Simulation summary

the reaction Ru(EtCp)2* + O* → Ru(EtCp)* + cyclo[C(CH2CH3)(O)CHCHCHCH]* on Ru(0001) by rev-vdW-DF2 (remark: this method missed its lab check; the path may rise further; only an estimate, as no saddle converged) → Ea relative to separately adsorbed reactants 1.16 eV
Si(100)-(2×1) slab fully H-capped at the dimers, one H per dimer atom, etch step (*Si)2(*SiH)SiH + HBr(g) → (*Si)2(*SiH)SiBr + H2(g) (HBr replacing H), lateral cell area of 1.18 nm² by r2SCAN+rVV10 (remark: not checked against measurements) → initial-state adsorption energy E_ads (negative values indicate binding) -0.17 eV, net reaction energy including product desorption, relative to the separated reactants -0.92 eV, reaction energy from the separated reactants to the adsorbed products, before desorption -0.95 eV, E_des(product) 0.03 eV
a single Bi adatom on Mo(110) by r2SCAN+rVV10 → d_min(adatom–Mo) at the lowest-energy adsorption site 2.80 angstrom, height h at the preferred adsorption site, above the top atom of the clean surface 2.26 angstrom, q_Bader at the most stable adsorption site -0.29 e, adatom local spin magnetic moment, magnitude, by Hirshfeld analysis at the energetically most favourable site 0.00 μ_B
clean a-HfO₂ surface, reaction Hf(NMe2)4 → Hf(NMe2)3* + NMe2* (Hf(NMe2)4 = tetrakis(dimethylamido)hafnium), supercell area 1.19 nm², p_gas = 10 Pa by transition-state theory on optB88-vdW//r2SCAN+rVV10 (remark: r2SCAN+rVV10 missed its lab check on sticking probabilities; one patch of a glass that a learned potential made; other bonds change too; the adsorbed molecule has a nearly broken bond) → log10 of the site-normalized net reaction rate in s⁻¹ at 150 °C, with competing channels neglected 4.1, log10 of the site-normalized net reaction rate in s⁻¹ at 250 °C, with competing channels neglected 4.1, log10 of the site-normalized net reaction rate in s⁻¹ at 350 °C, with competing channels neglected 4.0, log10 of the site-normalized net reaction rate in s⁻¹ at 450 °C, with competing channels neglected 4.0